amorphous oxide with a metal composition of In:Ga:Zn = 1:4:1, O atom (bonded to 1 In, 2 Ga and 1 Zn; 3.99 Å from the defect) at interstitial H (charge -1; as H on metal; nearest metals Ga at 1.7 Å, Zn at 1.9 Å, Zn at 2.6 Å, Ga at 3.1 Å and Ga at 3.3 Å)
functional: r2SCAN
remark: not checked against measurements; a learned potential made the glass; usually not the lowest form at this charge; without the cell's charged background, about 0.2 eV higher per unit of positive charge; with the core hole its sign may differ
O 1s binding energy shift in the initial-state approximation, relative to the O mean in the pristine film: 0.74 eV
defect-induced initial-state shift in the O 1s binding energy of the same atom: 0.05 eV

amorphous In-Zn-O with In:Zn = 1:2, O atom (bonded to 1 In and 3 Zn; 3.30 Å from the defect) at interstitial H (charge -1; as a hydroxyl; nearest metals Zn at 2.2 Å, Zn at 2.2 Å, Zn at 2.6 Å, In at 2.7 Å and In at 2.9 Å)
functional: r2SCAN
remark: not checked against measurements; a learned potential made the glass; it may ionize in a larger cell; metals trap two of the electrons, and in HSE06 such forms are almost never as stable as charge +1; without the cell's charged background, about 0.2 eV higher per unit of positive charge; with the core hole its sign may differ
O 1s binding energy shift in the initial-state approximation, relative to the O mean in the pristine film: 0.08 eV
defect-induced initial-state shift in the O 1s binding energy of the same atom: 0.12 eV

amorphous oxide with a metal composition of In:Ga:Zn = 4:1:1, O atom (bonded to 2 In and 1 Ga; 3.53 Å from the defect) at an O vacancy holding one H (charge -1; as H on metal; the missing O was bonded to 3 In; nearest metals In at 1.4 Å, In at 2.2 Å, In at 2.6 Å, In at 3.6 Å and Ga at 3.8 Å)
functional: r2SCAN
remark: not checked against measurements; a learned potential made the glass; metals trap two of the electrons, and in HSE06 such forms are almost never as stable as charge +1; includes a lasting rearrangement of the glass; without the cell's charged background, about 0.2 eV higher per unit of positive charge; with the core hole its sign may differ
O 1s binding energy shift in the initial-state approximation, relative to the O mean in the pristine film: 0.04 eV
defect-induced initial-state shift in the O 1s binding energy of the same atom: -0.12 eV

amorphous oxide with a metal composition of In:Ga:Zn = 1:2:1, O atom (bonded to 2 Ga and 1 Zn; 2.80 Å from the defect) at an O vacancy holding two H (charge +2; as one H on metal and a hydroxyl; the missing O was bonded to 2 In, 1 Ga and 1 Zn; nearest metals Zn at 2.0 Å, In at 2.2 Å, In at 2.3 Å, Ga at 2.5 Å and In at 3.4 Å)
functional: r2SCAN
remark: not checked against measurements; a learned potential made the glass; without the cell's charged background, about 0.2 eV higher per unit of positive charge; with the core hole its sign may differ
O 1s binding energy shift in the initial-state approximation, relative to the O mean in the pristine film: 0.01 eV
defect-induced initial-state shift in the O 1s binding energy of the same atom: 0.07 eV

amorphous Ga-Zn-O with Ga:Zn = 1:2, O atom (neighbours Zn at 1.87 Å (which has 3 O), Zn at 2.01 Å (4 O), Zn at 2.03 Å (3 O), Zn at 2.03 Å (5 O); 2.61 Å from the defect) at an O vacancy holding one H (charge +1; as H on metal; the missing O was bonded to 4 Zn; nearest metals Zn at 1.7 Å, Zn at 1.9 Å, Zn at 2.1 Å, Zn at 2.4 Å and Zn at 3.4 Å)
functional: r2SCAN
remark: not checked against measurements; a learned potential made the glass; without the cell's charged background, about 0.2 eV higher per unit of positive charge; with the core hole its sign may differ
O 1s binding energy shift in the initial-state approximation, relative to the O mean in the pristine film: 0.57 eV
defect-induced initial-state shift in the O 1s binding energy of the same atom: 0.47 eV

InGaZnO4 (amorphous, low density, 5.53 g/cm³), O atom (bonded to 1 In, 1 Ga and 1 Zn; 3.48 Å from the defect) at two interstitial H from a split H2 (charge 0; as one H on metal and a hydroxyl; the metals nearest to either H are Zn at 1.7 Å, Zn at 1.7 Å, Zn at 2.3 Å, Ga at 2.4 Å and Ga at 2.6 Å)
functional: r2SCAN
remark: not checked against measurements; a learned potential made the glass; with the core hole its sign may differ
O 1s binding energy shift in the initial-state approximation, relative to the O mean in the pristine film: -0.07 eV
defect-induced initial-state shift in the O 1s binding energy of the same atom: 0.18 eV

amorphous oxide with a metal composition of In:Ga:Zn = 4:2:3, O atom (bonded to 3 In; 3.14 Å from the defect) at an O vacancy with one H 3.7 Å away (charge -1; as H on metal; the missing O was bonded to 1 In, 1 Ga and 2 Zn; the metals nearest to the vacant site are Zn at 1.6 Å, In at 2.0 Å, In at 2.2 Å, Zn at 2.3 Å and Ga at 3.0 Å)
functional: r2SCAN
remark: not checked against measurements; a learned potential made the glass; it may ionize in a larger cell; metals trap two of the electrons, and in HSE06 such forms are almost never as stable as charge +1; without the cell's charged background, about 0.2 eV higher per unit of positive charge; with the core hole its sign may differ
O 1s binding energy shift in the initial-state approximation, relative to the O mean in the pristine film: -0.26 eV
defect-induced initial-state shift in the O 1s binding energy of the same atom: 0.07 eV

amorphous oxide with a metal composition of In:Ga:Zn = 2:1:2, O atom (bonded to 2 In and 2 Zn; 3.38 Å from the defect) at an O vacancy holding two H (charge 0; as two H on metals; the missing O was bonded to 3 In and 1 Zn; nearest metals In at 2.0 Å, Zn at 2.1 Å, In at 2.2 Å, In at 2.3 Å and Zn at 3.6 Å)
functional: r2SCAN
remark: not checked against measurements; a learned potential made the glass; with the core hole its sign may differ
O 1s binding energy shift in the initial-state approximation, relative to the O mean in the pristine film: 0.06 eV
defect-induced initial-state shift in the O 1s binding energy of the same atom: -0.17 eV

amorphous In-Ga-O with In:Ga = 2:1, O atom (bonded to 3 In and 1 Ga; 3.95 Å from the defect) at interstitial H (charge -1; as a hydroxyl; nearest metals Ga at 2.5 Å, In at 2.6 Å, In at 2.7 Å, Ga at 2.8 Å and In at 3.5 Å)
functional: r2SCAN
remark: not checked against measurements; a learned potential made the glass; it may ionize in a larger cell; metals trap two of the electrons, and in HSE06 such forms are almost never as stable as charge +1; without the cell's charged background, about 0.2 eV higher per unit of positive charge; with the core hole its sign may differ
O 1s binding energy shift in the initial-state approximation, relative to the O mean in the pristine film: 0.08 eV
defect-induced initial-state shift in the O 1s binding energy of the same atom: -0.05 eV

amorphous In-Ga-Zn oxide (In:Ga:Zn = 2:3:1), O atom (bonded to 2 In and 2 Ga; 3.03 Å from the defect) at interstitial H (charge -1; as a hydroxyl; nearest metals Ga at 2.3 Å, Ga at 2.3 Å, Ga at 2.7 Å, In at 2.8 Å and In at 2.9 Å)
functional: r2SCAN
remark: not checked against measurements; a learned potential made the glass; metals trap two of the electrons, and in HSE06 such forms are almost never as stable as charge +1; without the cell's charged background, about 0.2 eV higher per unit of positive charge; with the core hole its sign may differ
O 1s binding energy shift in the initial-state approximation, relative to the O mean in the pristine film: 0.25 eV
defect-induced initial-state shift in the O 1s binding energy of the same atom: -0.06 eV

amorphous In-Ga-O with In:Ga = 3:1, O atom (bonded to 4 In; 3.50 Å from the defect) at an O vacancy (charge 0; the missing O was bonded to 4 In; nearest metals In at 1.7 Å, In at 2.3 Å, In at 2.6 Å, In at 2.7 Å and Ga at 2.9 Å)
functional: r2SCAN
remark: not checked against measurements; a learned potential made the glass; it may ionize in a larger cell; with the core hole its sign may differ
O 1s binding energy shift in the initial-state approximation, relative to the O mean in the pristine film: 0.02 eV
defect-induced initial-state shift in the O 1s binding energy of the same atom: -0.06 eV

amorphous In-Ga-O with In:Ga = 1:5, O atom (bonded to 1 In and 3 Ga; 3.92 Å from the defect) at an O vacancy holding one H (charge -1; as H on metal; the missing O was bonded to 1 In and 2 Ga; nearest metals Ga at 1.7 Å, In at 1.9 Å, Ga at 2.1 Å, Ga at 3.1 Å and Ga at 3.6 Å)
functional: r2SCAN
remark: not checked against measurements; a learned potential made the glass; metals trap two of the electrons, and in HSE06 such forms are almost never as stable as charge +1; without the cell's charged background, about 0.2 eV higher per unit of positive charge; with the core hole its sign may differ
O 1s binding energy shift in the initial-state approximation, relative to the O mean in the pristine film: -0.15 eV
defect-induced initial-state shift in the O 1s binding energy of the same atom: 0.03 eV

amorphous In-Ga-O with In:Ga = 1:1, O atom (bonded to 1 In and 2 Ga; 3.01 Å from the defect) at interstitial H (charge -1; as H on metal; nearest metals In at 1.8 Å, In at 2.0 Å, Ga at 3.1 Å, Ga at 3.5 Å and Ga at 3.7 Å)
functional: r2SCAN
remark: not checked against measurements; a learned potential made the glass; usually not the lowest form at this charge; without the cell's charged background, about 0.2 eV higher per unit of positive charge; with the core hole its sign may differ
O 1s binding energy shift in the initial-state approximation, relative to the O mean in the pristine film: 0.17 eV
defect-induced initial-state shift in the O 1s binding energy of the same atom: -0.13 eV

amorphous In-Ga-Zn oxide (In:Ga:Zn = 1:1:4), O atom (bonded to 1 In and 3 Zn; 3.11 Å from the defect) at interstitial H (charge -1; as H on metal; nearest metals Zn at 1.6 Å, Ga at 2.2 Å, Ga at 2.6 Å, Ga at 3.0 Å and Zn at 3.1 Å)
functional: r2SCAN
remark: not checked against measurements; a learned potential made the glass; usually not the lowest form at this charge; includes a lasting rearrangement of the glass; without the cell's charged background, about 0.2 eV higher per unit of positive charge; with the core hole its sign may differ
O 1s binding energy shift in the initial-state approximation, relative to the O mean in the pristine film: 0.22 eV
defect-induced initial-state shift in the O 1s binding energy of the same atom: -0.12 eV

amorphous In-Zn-O with In:Zn = 2:1, O atom (bonded to 3 In and 1 Zn; 3.50 Å from the defect) at interstitial H (charge +1; as a hydroxyl; nearest metals In at 2.6 Å, In at 2.7 Å, In at 2.8 Å, In at 2.9 Å and In at 3.0 Å)
functional: r2SCAN
remark: not checked against measurements; a learned potential made the glass; without the cell's charged background, about 0.2 eV higher per unit of positive charge; with the core hole its sign may differ
O 1s binding energy shift in the initial-state approximation, relative to the O mean in the pristine film: 0.62 eV
defect-induced initial-state shift in the O 1s binding energy of the same atom: 0.18 eV

amorphous In-Zn-O with In:Zn = 1:3, O atom (bonded to 2 In and 2 Zn; 2.75 Å from the defect) at an O vacancy holding one H (charge -1; as H on metal; the missing O was bonded to 3 In and 1 Zn; nearest metals In at 1.6 Å, In at 2.0 Å, Zn at 2.3 Å, In at 2.7 Å and In at 3.6 Å)
functional: r2SCAN
remark: not checked against measurements; a learned potential made the glass; it may ionize in a larger cell; metals trap two of the electrons, and in HSE06 such forms are almost never as stable as charge +1; without the cell's charged background, about 0.2 eV higher per unit of positive charge; with the core hole its sign may differ
O 1s binding energy shift in the initial-state approximation, relative to the O mean in the pristine film: -0.06 eV
defect-induced initial-state shift in the O 1s binding energy of the same atom: -0.11 eV

amorphous Ga-Zn oxide (Ga:Zn = 1:5), O atom (bonded to 1 Ga and 3 Zn; 3.32 Å from the defect) at an O vacancy (charge 0; the missing O was bonded to 4 Zn; nearest metals Zn at 1.6 Å, Zn at 1.7 Å, Zn at 1.7 Å, Zn at 2.0 Å and Zn at 3.1 Å)
functional: r2SCAN
remark: not checked against measurements; a learned potential made the glass; with the core hole its sign may differ
O 1s binding energy shift in the initial-state approximation, relative to the O mean in the pristine film: 0.57 eV
defect-induced initial-state shift in the O 1s binding energy of the same atom: -0.07 eV

amorphous oxide with a metal composition of In:Ga:Zn = 3:2:1, O atom (bonded to 3 In; 2.75 Å from the defect) at an O vacancy holding one H (charge +1; as H on metal; the missing O was bonded to 4 In; nearest metals In at 2.0 Å, In at 2.2 Å, In at 2.2 Å, In at 2.3 Å and Ga at 3.3 Å)
functional: r2SCAN
remark: not checked against measurements; a learned potential made the glass; without the cell's charged background, about 0.2 eV higher per unit of positive charge; with the core hole its sign may differ
O 1s binding energy shift in the initial-state approximation, relative to the O mean in the pristine film: -0.27 eV
defect-induced initial-state shift in the O 1s binding energy of the same atom: 0.10 eV

amorphous In-Ga-Zn oxide (In:Ga:Zn = 10:1:1), O atom (bonded to 4 In; 2.75 Å from the defect) at an O vacancy (charge +2; the missing O was bonded to 4 In; nearest metals In at 2.2 Å, In at 2.4 Å, In at 2.7 Å, In at 2.8 Å and In at 3.5 Å)
functional: r2SCAN
remark: not checked against measurements; a learned potential made the glass; without the cell's charged background, about 0.2 eV higher per unit of positive charge; with the core hole its sign may differ
O 1s binding energy shift in the initial-state approximation, relative to the O mean in the pristine film: 0.61 eV
defect-induced initial-state shift in the O 1s binding energy of the same atom: 0.37 eV

amorphous Ga-Zn-O with Ga:Zn = 2:1, O atom (neighbours Ga at 1.83 Å (which has 4 O), Ga at 1.87 Å (4 O), Zn at 1.94 Å (3 O); 2.61 Å from the defect) at interstitial H (charge -1; as H on metal; nearest metals Zn at 1.6 Å, Zn at 1.7 Å, Zn at 2.8 Å, Ga at 3.0 Å and Zn at 3.1 Å)
functional: r2SCAN
remark: not checked against measurements; a learned potential made the glass; usually not the lowest form at this charge; without the cell's charged background, about 0.2 eV higher per unit of positive charge; with the core hole its sign may differ
O 1s binding energy shift in the initial-state approximation, relative to the O mean in the pristine film: 0.11 eV
defect-induced initial-state shift in the O 1s binding energy of the same atom: -0.39 eV

amorphous In-Ga-O with In:Ga = 1:2, O atom (bonded to 1 In and 2 Ga; 3.81 Å from the defect) at interstitial H (charge +1; as a hydroxyl; nearest metals Ga at 2.4 Å, Ga at 2.5 Å, In at 2.6 Å, Ga at 2.9 Å and In at 3.3 Å)
functional: r2SCAN
remark: not checked against measurements; a learned potential made the glass; includes a lasting rearrangement of the glass; without the cell's charged background, about 0.2 eV higher per unit of positive charge; with the core hole its sign may differ
O 1s binding energy shift in the initial-state approximation, relative to the O mean in the pristine film: -0.01 eV
defect-induced initial-state shift in the O 1s binding energy of the same atom: 0.46 eV

amorphous Ga-Zn-O with Ga:Zn = 5:1, O atom (bonded to 3 Ga; 3.18 Å from the defect) at interstitial H (charge +1; as a hydroxyl; nearest metals Ga at 2.4 Å, Zn at 2.5 Å, Ga at 3.0 Å, Ga at 3.1 Å and Ga at 3.2 Å)
functional: r2SCAN
remark: not checked against measurements; a learned potential made the glass; without the cell's charged background, about 0.2 eV higher per unit of positive charge; with the core hole its sign may differ
O 1s binding energy shift in the initial-state approximation, relative to the O mean in the pristine film: 0.07 eV
defect-induced initial-state shift in the O 1s binding energy of the same atom: 0.14 eV

amorphous In-Ga-Zn oxide (In:Ga:Zn = 5:1:3), O atom (bonded to 2 In and 1 Ga; 3.28 Å from the defect) at an O vacancy (charge +2; the missing O was bonded to 2 In and 2 Zn; nearest metals Zn at 2.4 Å, In at 2.6 Å, Zn at 2.6 Å, In at 2.7 Å and In at 3.3 Å)
functional: r2SCAN
remark: not checked against measurements; a learned potential made the glass; includes a lasting rearrangement of the glass; without the cell's charged background, about 0.2 eV higher per unit of positive charge; with the core hole its sign may differ
O 1s binding energy shift in the initial-state approximation, relative to the O mean in the pristine film: -0.06 eV
defect-induced initial-state shift in the O 1s binding energy of the same atom: -0.18 eV

amorphous In-Ga-Zn oxide (In:Ga:Zn = 3:1:1), O atom (bonded to 3 In; 3.86 Å from the defect) at interstitial H (charge +1; as a hydroxyl; nearest metals In at 2.5 Å, Ga at 2.6 Å, In at 2.7 Å, In at 2.7 Å and In at 2.7 Å)
functional: r2SCAN
remark: not checked against measurements; a learned potential made the glass; without the cell's charged background, about 0.2 eV higher per unit of positive charge; with the core hole its sign may differ
O 1s binding energy shift in the initial-state approximation, relative to the O mean in the pristine film: 0.09 eV
defect-induced initial-state shift in the O 1s binding energy of the same atom: 0.13 eV

amorphous In-Ga-Zn oxide (In:Ga:Zn = 5:1:6), O atom (bonded to 2 In and 2 Zn; 3.95 Å from the defect) at an O vacancy (charge +2; the missing O was bonded to 3 In; nearest metals In at 2.1 Å, In at 2.3 Å, In at 2.4 Å, In at 3.0 Å and In at 3.2 Å)
functional: r2SCAN
remark: not checked against measurements; a learned potential made the glass; without the cell's charged background, about 0.2 eV higher per unit of positive charge; with the core hole its sign may differ
O 1s binding energy shift in the initial-state approximation, relative to the O mean in the pristine film: 0.00 eV
defect-induced initial-state shift in the O 1s binding energy of the same atom: 0.27 eV

amorphous In-Ga-Zn oxide (In:Ga:Zn = 2:1:3), O atom (bonded to 1 In and 3 Zn; 2.74 Å from the defect) at interstitial H (charge -1; as H on metal; nearest metals Ga at 1.6 Å, In at 1.9 Å, Zn at 2.7 Å, Zn at 3.0 Å and Ga at 3.2 Å)
functional: r2SCAN
remark: not checked against measurements; a learned potential made the glass; usually not the lowest form at this charge; without the cell's charged background, about 0.2 eV higher per unit of positive charge; with the core hole its sign may differ
O 1s binding energy shift in the initial-state approximation, relative to the O mean in the pristine film: -0.01 eV
defect-induced initial-state shift in the O 1s binding energy of the same atom: -0.18 eV

amorphous Ga-Zn-O with Ga:Zn = 1:1, O atom (bonded to 2 Ga and 1 Zn; 2.93 Å from the defect) at an O vacancy (charge 0; the missing O was bonded to 2 Ga and 1 Zn; nearest metals Ga at 1.2 Å, Ga at 1.7 Å, Zn at 2.7 Å, Ga at 3.1 Å and Zn at 3.3 Å)
functional: r2SCAN
remark: not checked against measurements; a learned potential made the glass; with the core hole its sign may differ
O 1s binding energy shift in the initial-state approximation, relative to the O mean in the pristine film: -0.61 eV
defect-induced initial-state shift in the O 1s binding energy of the same atom: 0.02 eV

amorphous In-Zn-O with In:Zn = 5:1, O atom (bonded to 3 In and 1 Zn; 3.17 Å from the defect) at interstitial H (charge -1; as H on metal; nearest metals In at 1.9 Å, In at 1.9 Å, In at 3.2 Å, In at 3.2 Å and In at 3.5 Å)
functional: r2SCAN
remark: not checked against measurements; a learned potential made the glass; usually not the lowest form at this charge; includes a lasting rearrangement of the glass; without the cell's charged background, about 0.2 eV higher per unit of positive charge; with the core hole its sign may differ
O 1s binding energy shift in the initial-state approximation, relative to the O mean in the pristine film: -0.14 eV
defect-induced initial-state shift in the O 1s binding energy of the same atom: -0.02 eV

amorphous In-Ga-Zn oxide (In:Ga:Zn = 1:1:2), O atom (bonded to 3 In and 1 Zn; 2.57 Å from the defect) at an O vacancy (charge 0; the missing O was bonded to 1 In, 1 Ga and 2 Zn; nearest metals Ga at 1.6 Å, In at 1.6 Å, Zn at 2.7 Å, Zn at 2.9 Å and Ga at 3.1 Å)
functional: r2SCAN
remark: not checked against measurements; a learned potential made the glass; with the core hole its sign may differ
O 1s binding energy shift in the initial-state approximation, relative to the O mean in the pristine film: -0.12 eV
defect-induced initial-state shift in the O 1s binding energy of the same atom: 0.15 eV

amorphous oxide with a metal composition of In:Ga:Zn = 1:3:6, O atom (bonded to 1 Ga and 2 Zn; 3.02 Å from the defect) at interstitial H (charge -1; as a hydroxyl; nearest metals Zn at 2.6 Å, Zn at 2.7 Å, Zn at 2.9 Å, Ga at 3.0 Å and In at 3.2 Å)
functional: r2SCAN
remark: not checked against measurements; a learned potential made the glass; it may ionize in a larger cell; metals trap two of the electrons, and in HSE06 such forms are almost never as stable as charge +1; without the cell's charged background, about 0.2 eV higher per unit of positive charge; with the core hole its sign may differ
O 1s binding energy shift in the initial-state approximation, relative to the O mean in the pristine film: 0.01 eV
defect-induced initial-state shift in the O 1s binding energy of the same atom: -0.15 eV

amorphous oxide with a metal composition of In:Ga:Zn = 3:1:2, O atom (bonded to 1 In and 2 Ga; 2.46 Å from the defect) at an O vacancy holding two H (charge 0; as two H on metals; the missing O was bonded to 2 In, 1 Ga and 1 Zn; nearest metals In at 2.0 Å, In at 2.2 Å, Ga at 2.3 Å, Zn at 2.8 Å and Ga at 3.3 Å)
functional: r2SCAN
remark: not checked against measurements; a learned potential made the glass; includes a lasting rearrangement of the glass; with the core hole its sign may differ
O 1s binding energy shift in the initial-state approximation, relative to the O mean in the pristine film: -0.07 eV
defect-induced initial-state shift in the O 1s binding energy of the same atom: -0.35 eV

amorphous In-Zn-O with In:Zn = 1:1, O atom (bonded to 1 In and 3 Zn; 3.45 Å from the defect) at an O vacancy (charge +2; the missing O was bonded to 1 In and 2 Zn; nearest metals Zn at 2.0 Å, Zn at 2.1 Å, In at 2.2 Å, Zn at 3.4 Å and Zn at 3.6 Å)
functional: r2SCAN
remark: not checked against measurements; a learned potential made the glass; without the cell's charged background, about 0.2 eV higher per unit of positive charge; with the core hole its sign may differ
O 1s binding energy shift in the initial-state approximation, relative to the O mean in the pristine film: 0.12 eV
defect-induced initial-state shift in the O 1s binding energy of the same atom: 0.12 eV